DFT results

amorphous SiO2 film surface with an areal OH density of 4.1/nm², reaction AlMe2(OiPr) → AlC4H10O* + CH3* (AlMe2(OiPr) = isopropoxodimethylaluminium), 1.45 nm² cell by ωB97M-V//r²SCAN+rVV10 (remark: r2SCAN+rVV10 missed its lab check on barriers; one patch of a glass that a learned potential made; the slab has a lower form) -> transition-state energy (relative to the separated reactants) 1.81 eV
bare (110) face of tungsten, reaction Ru(EtCp)2 → Ru(EtCp)* + EtCp* (Ru(EtCp)2 = bis(ethylcyclopentadienyl)ruthenium), 1.13 nm² cell by rev-vdW-DF2//r²SCAN+rVV10 (remark: r2SCAN+rVV10 missed its lab check on barriers; a higher saddle may lie on the way; crowded by its periodic images) -> transition-state energy (relative to the separated reactants) -2.89 eV
amorphous Al2O3 with 7.2 OH per nm², reaction [C2H5S]* + MoCl5 → Cl* + [C2H5S]MoCl4 at a full inhibitor layer of ethanethiol (bound by EtSH + OH* → C2H5S* + H2O; 4.5 per nm²), less one molecule per cell,, 1.11 nm² cell by r²SCAN+rVV10 (remark: not checked against measurements; from a constrained structure, not a true saddle; one patch of a glass that a learned potential made; the slab has a lower form) -> transition-state energy (relative to the separated reactants) -0.64 eV, activation barrier (from the adsorbed state) 0.85 eV
amorphous Si3N4 with 4.3×10¹⁴ cm⁻² NH2 and 4.3×10¹⁴ cm⁻² NH, reaction [C2H3O2]* + RuCp2 → C5H5* + [C2H3O2]Ru(C5H5) (RuCp2 = bis(cyclopentadienyl)ruthenium) at a full inhibitor layer of acetic acid (bound by AcOH + NH2* → C2H3O2* + NH3; 4.3 per nm²), 1.16 nm² cell by optB88-vdW//r²SCAN+rVV10 (remark: not checked against measurements; from a constrained structure, not a true saddle; its edge-sharing tetrahedra may be unusually reactive; one patch of a glass that a learned potential made; the slab has a lower form) -> transition-state energy (relative to the separated reactants) 3.85 eV, activation barrier (from the adsorbed state) 4.79 eV